formula	space group	case	functional	remark	result	measured
orthorhombic Al5NbTi2	Pmm2	neutral missing titanium atom (next to 10 Al and 2 Ti), relative to the pure elements, supercell of 32 atoms	PET-MAD-S 1.6 (machine-learned potential)	-	E_f 2.0 eV	-
orthorhombic OPb	Pmn21	ultrathin sheet, 3L	HSE06@PBE	doubtful: the k-points may have missed a band edge, or a crossing of bands	E_vac − E_CBM 2.6 eV	-
hexagonal FeNi	P-6m2	(11-20)-oriented surface, 8.6 Å slab	DFT (r2SCAN)	-	magnetic moment 1.8 μB per atom	-
LaHg2	P6/mmm	neutral Hg vacancy, 36-atom cell	DFT (PBEsol)	-	mean outward relaxation of the nearest neighbours around the defect -0.161 Å; maximum host-atom displacement 0.161 Å	-
tetragonal HfN3Ti2	I4/mmm	neutral missing titanium atom, relative to the pure elements, supercell of 30 atoms	SevenNet-0 (machine-learned potential)	-	E_f 3.4 eV	-
Sc2InAl2N5	C2/m	-	DFT (PBEsol)	without LO-TO splitting	maximum zone-center phonon frequency (no LO-TO splitting) 698 cm-1	-
orthorhombic CoNi2Si6	Immm	(100)-oriented surface, 5.6 Å slab	MACE-MPA-0 (machine-learned potential)	-	specific surface energy 1.4 J/m²	-
tetragonal GeN8Si5	I-4	substitutional carbon impurity at the nitrogen site (next to 1 Ge and 2 Si), substitution level 1/16	PBE0@PBE	-	calculated E_LUMO − E_HOMO 2.985 eV; net magnetic moment of the simulation cell (spin only) 1 μB; largest on-site spin moment 0.229 μB	-
B20 CoSi	P213	(001)-oriented surface, 11.0 Å slab	WC	doubtful: it includes the strain energy of another functional's geometry	specific surface energy 2.4 J/m²	-
YCBr	-	sheet	DFT (LDA)	-	near-Fermi-level density of states (DOS, window half-width ≈ 0.4 eV) 0.239 states/eV per atom	-
orthorhombic F3Y	Pnma	(010)-oriented surface, 6.9 Å slab	PBE0@PBE	-	calculated direct gap E_g,dir 10.12 eV	-
trigonal PtSeTe	P3m1	neutral missing selenium atom, relative to the pure elements, supercell of 27 atoms	PET-OMat-S (machine-learned potential)	-	E_f 1.6 eV	-
marcasite-type RuSb2	-	(100)-oriented surface, 12.0 Å slab	DFT (PBE)	-	specific surface energy 1.6 J/m²	-
monoclinic S7SeSn4	Pm	-	r2SCAN+rVV10	-	calculated largest energy gap near the Fermi level 1.077 eV; calculated E_LUMO − E_HOMO 1.077 eV	-
orthorhombic Al4TaTi	Amm2	neutral missing aluminum atom (site 2 of 4), 36-atom simulation cell	DFT (PBE)	-	mean outward relaxation of the nearest neighbours around the defect -0.036 Å; maximum host-atom displacement 0.109 Å	-
trigonal HgSeTeZn	P3m1	-	PET-OMAD-S (machine-learned potential)	-	E_f -0.3 eV/atom	-
rhombohedral C2HfTa	R-3m	-	r2SCAN+SOC	-	near-Fermi-level density of states (DOS, window half-width ≈ 0.2 eV) 0.269 states/eV per atom; average Fermi velocity 7.769 10⁵ m/s	-
SiTi	-	(001) thin film, thickness ≈ 10 Å, Cu substituted for the outermost Si	DFT (PBEsol)	-	near-Fermi-level density of states (DOS, window half-width ≈ 0.2 eV) 0.896 states/eV per atom; spin polarization near E_F 6.94 %; largest on-site spin moment 0.522 μB	-
trigonal CdS3Zn2	P3m1	neutral missing zinc atom (site 2 of 4), 36-atom simulation cell	DFT (PBE)	-	mean outward relaxation of the nearest neighbours around the defect 0.027 Å; maximum host-atom displacement 0.089 Å	-
monoclinic CoCu5Pt	Cm	-	EAM (force field)	-	bulk modulus B_0 146 GPa	-
zinc-blende CuCl	F-43m	(110) surface, 9.4 Å film	r2SCAN+D3(BJ)	-	calculated bandgap energy 1.4 eV	bulk CuCl (F-43m): band gap = 3.4 eV (direct)
orthorhombic PtRu3	Imm2	(100)-oriented surface, 4.1 Å slab	DFT (PBE)	doubtful: it includes the strain energy of another functional's geometry	specific surface energy 2.7 J/m²	-
rocksalt OZn	Fm-3m	-	DFT (r2SCAN)	-	unit cell dimension a 4.278 Å; mass density 6.902 g cm⁻³; mean nearest-neighbour (NN) spacing 2.139 Å; min. internuclear distance 2.139 Å	a = 4.275 Å (rocksalt, powder, 298 K, quenched to 1 bar, X-ray diffraction), density = 6.91 g/cm³ (rock salt)
monoclinic HfO4Sn	P21/m	-	MACE-MPA-0 (machine-learned potential)	-	average volume per atom 12 Å³ per atom	-
monoclinic Pb3Se2Te	C2/m	(010)-oriented surface, 20.2 Å slab	PW91	-	IP 4.7 eV	-
cubic Mn	P4132	(001)-oriented surface, 7.4 Å slab	DFT (PBE)	doubtful: it includes the strain energy of another functional's geometry	specific surface energy 3.2 J/m²	-
MnNiSeTe	P3m1	P substituting for Te, 16.7% P	DFT (PBE)	-	unit cell dimension a 3.831 Å; lattice constant c 5.717 Å; mean dopant–neighbour distance over the 6 closest atoms 2.318 Å; relative change in mean atomic volume -3.594 %	-
W4Mo3N7	P-6m2	-	BLYP	-	near-Fermi-level density of states (DOS, window half-width ≈ 0.4 eV) 0.567 states/eV per atom	-
Ga3AlAs4	P1	neutral As-on-Ga antisite (site 2 of 3), under +1% of biaxial strain in the (001) plane ({311} on the underlying cubic axes), 32-atom cell, from the pure elements	r2SCAN+D4	doubtful: it includes the strain energy of another functional's geometry	E_f 2.3 eV	-
rhombohedral CSi7	R3	substitutional aluminum impurity at the silicon site (site 2 of 3), substitution level 1/28	RPBE	-	near-Fermi-level density of states (DOS, window half-width ≈ 0.4 eV) 0.157 states/eV per atom	-
trigonal S2V	P-3m1	ultrathin sheet, 2L	LDA (VWN)	-	near-Fermi-level density of states (DOS, window half-width ≈ 0.2 eV) 0.688 states/eV per atom	-
orthorhombic TiW2	Fmmm	(001)-oriented surface, 20.0 Å slab	DFT (PBEsol)	-	mean nearest-neighbour (NN) spacing 2.682 Å; distance between the top and bottom atomic planes of the slab 17.65 Å; min. internuclear distance 2.650 Å	-